Computed values

LDA gives polar Pca21 ZrO2 containing 6.25 La atoms per 100 cation sites and 1.56 compensating vacancies per 100 O sites (dopants successively filling adjacent cation sheets normal to [001]) (stress-free Zr30La2O63 supercell, uniform polarization switching with interchange of the polar and nonpolar layers) (remark: not checked against measurements) a transition-state energy for polarization switching, relative to the initial polar state of 37.2 meV per formula unit, a reaction energy of polarization switching, E_final − E_initial, without dopant rearrangement of 14.2 meV per formula unit and a Psp (half the switching charge along c) of 52.1 μC cm⁻². r2SCAN predicts that N-site S in beta-silicon nitride (on N bonded to 3 Si at 1.74 Å on average, magnetization 1 μB per cell at charge -2 and 0 μB per cell at charge -3, not the lowest-energy form at charge -2) (remark: it has rearranged away from the named sites; one charge is never the lowest (negative U)) has an offset ΔQ of the potential energy curve minima for charge states -2 and -3 of 4.14 amu^½ Å and a maximum ionic displacement between the -2 and -3 charge states of 0.56 angstrom. ωB97M(2)//PBE0-D3(BJ) predicts that the gas-phase reaction Zr(OMe)4(thf) → Zr(OMe)4 + THF (thf: tetrahydrofuran) (remark: not checked against measurements) has a bond dissociation enthalpy (BDE) at 298 K of 51.6 kJ/mol. harmonic transition-state theory on optB88-vdW//rev-vdW-DF2 predicts that the reaction Pt(CH3)(Cp)* → Pt(CH3)* + (Cp)* on Si-terminated PtSi(011) (axes b < a < c) (remark: the same calculation in rev-vdW-DF2 missed its lab check on barriers) has a log₁₀(k_−1/s⁻¹), reverse step, per site with θ = 1 for each reacting adsorbate, T = 300 °C of 7.3. r2SCAN predicts that Mo diffusion via vacancies in rhenium (space group P63/mmc) (substitutional on the Re site, paired with V_Re) has a Bader charge on Mo at the saddle point of 0.60 e, a magnetic moment of Mo at the transition state of 0.0 Bohr magnetons, a saddle-point relaxation volume of -2.0 Å3 and a d_min(Mo-Re) at the TS of 2.69 angstrom. LAK on r2SCAN geometries predicts that the F-43m SiGe host with carbon incorporated at 3.12% of the germanium lattice positions (7.3×10²⁰ cm⁻³) (periodically doped ordered alloy, neutral impurities, r2SCAN cell parameters from before doping, excluding SOC) (remark: not checked against measurements) has a root-mean-square matrix element for electron scattering by dopants, multiplied by the cell volume, at wavevector transfer 0.57 Å⁻¹ and 0.04 eV from the band edge of 41 eV Å³. r2SCAN+rVV10 predicts that an S atom (bonded to 3 Ir of the surface) of reacted H2S (split into S (on Ir) and 2 × H (on Ir)) on bare Ir(111) (coverage 0.98 per nm²) (remark: other products may be lower) has a shortest S(adsorbate)–Ir(surface) bond length of 2.27 angstrom, a maximum bond length r_max(S–Ir_surf) of 2.29 angstrom and a height z (z = 0 at the top heavy atom of the adsorbate-free surface) of 1.7 angstrom. RPBE//r2SCAN+rVV10 gives the removal of one surface atom as H2O(g) on rearranged surface-fluorinated rutile TiO2(110) slab (terminal F_t and bridging F_br) with HF adsorbed at an areal density of 1.7 nm⁻² (1.15 nm² surface cell) (remark: not checked against measurements; a rebuilt layer, which a real surface needn't reach; an upper bound; sensitive to the slab's thickness) an energy of removal at the most favourable site found, using surface ligands where any are needed of 0.93 eV. r2SCAN+rVV10 gives the reaction OH(surface) + 1/2 Br2(g) → Br(surface) + 1/2 O2(g) + 1/2 H2(g) on GaN(0001) (initially 0.75 ML OH + 0.25 ML H2O filling the Ga top sites) with 1.0 Br atoms per nm² in place of OH (1.05 nm² surface cell) (remark: not checked against measurements; the polar slab has an unscreened field; the starting surface has a lower form) an average reaction energy from zero to this coverage of 1.20 eV. r2SCAN on r2SCAN+rVV10 geometries gives the reaction Y-O + HF → Y-F + H-O of one molecule with one Y-O bond in amorphous Y2O3 network (reaction at one typical 2.25 Å bond, where the attacked Y has 6 O ligands and the departing O binds 4 Y at 97°, 100° and 149° to that bond) (remark: the same calculation in r2SCAN+rVV10 missed its lab check on reaction energies; a learned potential made the glass; other bonds change too; the search is unsure in glasses with a metal; the molecule falls apart with no barrier; the attacked bond doesn't fully break) a reaction energy relative to the gas-phase molecule and the pristine glass (negative = exothermic) of -0.65 eV. r2SCAN+rVV10 gives SiF4 on an amorphous SiO2 film surface with [OH] = 4.1 nm⁻² (non-dissociative adsorption, θ = 0.69 nm⁻²) (remark: one small patch, and a learned potential made the glass; the surface is metastable, as it has a lower form) a deformation energy of the surface of 0.01 eV, an E(adsorbate in adsorbed geometry) − E(relaxed free adsorbate) of 0.02 eV, an interaction energy between the deformed adsorbate and the deformed surface of -0.56 eV, a dispersion component of the adsorption energy from the nonlocal correlation functional of -0.25 eV, an adsorption ΔZPE of 0.02 eV and a highest normal-mode wavenumber of the adsorbate in the harmonic approximation of 1028 1/cm. r2SCAN+rVV10 predicts that the reaction Y-O + HF → Y-F + H-O of one molecule with one Y-O bond in amorphous Y2Si2O7 (at one 2.41 Å bond picked for a low transition state, with the attacked Y bonded to 8 O, and the leaving O to 1 Si and 3 Y at angles of 96°, 101° and 151° to the bond) (remark: a learned potential made the glass; other bonds change too; the molecule falls apart with no barrier; the attacked bond doesn't fully break) has a ΔE_ZPE for the reaction (starting from the free gas and the empty glass) of 0.11 eV.